Simulation summary

orthorhombic V4SiC2 (Cmcm)
functional: r²SCAN
bulk modulus K: 242 GPa

NaCu7Ti2Se8 (F-43m), temperature: 300, bands: hse06, carriers: electrons, doping: 19
functional: strained cells' stresses (r2SCAN)
AMSET input longitudinal modulus: 84 GPa

orthorhombic MgSi2B2O8 (Pnma)
functional: HSE
calculated smallest direct band-gap energy Eg,dir: 7.64 eV

tetragonal W8Pr4Si8C3 (P4/mmm)
functional: r²SCAN
remark: 4f levels left out
calculated VBM–CBM gap: 0.00 eV

spinel magnesium cobaltite, temperature: 300, mass of: Co, mass: 27.0
functional: Boltzmann equation in r2SCAN, with Co's mass set to 27
wave-like tunneling fraction of the lattice thermal conductivity at 300 K from the Boltzmann transport equation in r2SCAN with the mass of one element altered: 2.19 %
Γ_4ph/Γ_total of heat-carrying phonons at 300 K (r2SCAN, BTE, mass of one element changed): 2.1 %
phonon mean free path at 50% cumulative lattice thermal conductivity at 300 K (BTE, r2SCAN, one element's mass changed): 137.0 nm
lattice thermal conductivity along the a axis at 300 K from the Boltzmann transport equation in r2SCAN with the atomic mass of one element changed: 60.66 W/m·K
κl,b (300 K, BTE, r2SCAN, mass substitution on one element): 60.66 W/m·K
phonon thermal conductivity in the c direction at 300 K from the BTE with r2SCAN force constants and one element assigned a different mass: 60.66 W/m·K

K2HfTe2Cl (P63/mmc)
functional: r2SCAN+rVV10
spectral width of the hyperbolic region: 0.00 eV
CIELAB chroma: 9
lightness L*: 58
a*: 0.00
CIE b*: 9
fraction of incident solar radiation absorbed by a flat surface: 77 %

cubic Au3Ge2Si3P6 (I-43m), temperature: 300
functional: Boltzmann equation in PET-MAD, on a structure that the potential relaxed and DFT didn't
wave-like tunneling fraction of κL at 300 K from the Boltzmann transport equation with a machine learning potential: 41.00 %
four-phonon scattering fraction for heat-carrying phonons at 300 K (BTE, MLIP): 15.0 %
mean free path above which phonons carry half of the heat at 300 K (Boltzmann transport, machine-learned potential): 1.7 nm
lattice thermal conductivity κa at 300 K (Boltzmann transport, ML potential): 0.49 W/m·K
lattice thermal conductivity κb at 300 K from BTE calculations with an ML potential: 0.49 W/m·K
lattice thermal conductivity along the c axis at 300 K (BTE, MLIP): 0.49 W/m·K

orthorhombic Al2HgAgSbTe3 (Pmm2)
functional: HSE06 with spin-orbit coupling
direct–fundamental bandgap difference ΔEg in HSE06 with SOC: 0.00 eV

rhombohedral GaS2 (R3m)
functional: G0W0 from r2SCAN
hot-electron inelastic mean free path at 5 eV calculated with G0W0: 1.2 nm
τh at 2 eV (G₀W₀): 2.0 fs
hot-hole inelastic mean free path λh at 2 eV from one-shot GW: 0.7 nm

calcite-type aluminum orthoborate
functional: DD-RSH-CAM
calculated DD-RSH-CAM Eg(min. direct) − Eg(fundamental): 0.08 eV

monoclinic Al4Ga2Sb3As3 (C2)
functional: r2SCAN+rVV10
rigidity modulus: 39 GPa
Young's modulus: 97 GPa

orthorhombic Sb2Se2S (Pnma), temperature: 300
functional: Boltzmann equation in r2SCAN+rVV10
average lattice thermal conductivity at 300 K from the Boltzmann transport equation with r2SCAN: 1.15 W/m·K
mean relative phonon linewidth at 300 K (BTE, r2SCAN): 5.22 %
r2SCAN BTE coherent share of κ_lat at 300 K: 19.78 %